Calculations on aqueous [SbCl2(OH)4]⁻ (octahedral, singlet) with B3LYP-D4/C-PCM with no outer waters yield a min. bond length (Sb-Cl) of 2.461 Å, a longest Sb–Cl bond of 2.488 Å, a shortest bond distance r(Sb–OH) of 1.990 Å and a longest Sb–OH bond of 2.012 Å.